1. ZrN (Fm-3m), diffusion of interstitial B, stable site: B on an N site with the N kicked out, topmost saddle of the 3D hopping network, B next to 1 N: r2SCAN shortest B-N distance 1.45 Å, distance of B from the nearest ideal N site 1.54 Å, length of B's hop 0.52 Å